Calculated properties

We ran RPA@r2SCAN on N2NbV (#156) (remark: doubtful: it includes the strain energy of another functional's geometry) and found that its energy of formation is -0.71 eV per atom.
When MoPt4 (#87) is calculated with hybrid DFT (HSE06), the energy of formation is -0.31 eV per atom.
We ran DFT (LDA) on Ca3GeO (#74) and found that its energy of formation is -1.81 eV per atom.
When AlGaTe2 (#8) is calculated with SG4 (remark: doubtful: it includes the strain energy of another functional's geometry), the energy of formation is -0.27 eV per atom.
When CaNi2Al (R-3m) is calculated with DFT (r2SCAN), the energy of formation is -0.36 eV per atom.
We ran vdW-DF-C09 on rubidium hexafluorotantalate(V) (#225) and found that its energy of formation is -3.46 eV per atom.
When AsNb2P3Ta2 (#25) is calculated with DFT (r2SCAN), the energy of formation is -0.98 eV per atom.
When HgCd2S2Se (Imm2) is calculated with DFT (LDA), the energy of formation is -0.51 eV per atom.
When AgAu2CuSc2 (#139) is calculated with optB86b-vdW, the energy of formation is -0.59 eV per atom.
We ran BLYP on Sn2Te5Zn3 (#119) (remark: doubtful: it includes the strain energy of another functional's geometry) and found that its energy of formation is -0.31 eV per atom.
We ran SevenNet-l3i5 (machine-learned potential) on Ag2AuInSn2 (#115) (remark: doubtful: it relaxed to a cell whose proportions differ from the given one's by over 8%) and found that its energy of formation is 0.02 eV per atom.
When Tl3TeCl (C2/m) is calculated with OFR2 (remark: doubtful: it includes the strain energy of another functional's geometry), the energy of formation is -0.55 eV per atom.
We ran mBEEF on RuNi3Si2 (P4mm) and found that its energy of formation is -0.47 eV per atom.
We ran DFT (r2SCAN) on Cr4GaPtS8 (#216) and found that its energy of formation is -0.91 eV per atom.
When Ni3TeO6-type Mn2O6SbSc is calculated with DFT (r2SCAN) (remark: not the ground state), the energy of formation is -2.32 eV per atom.
We ran DFT-PBEsol on lithium hexafluoroplumbate(IV) (#162) and found that its energy of formation is -2.44 eV per atom.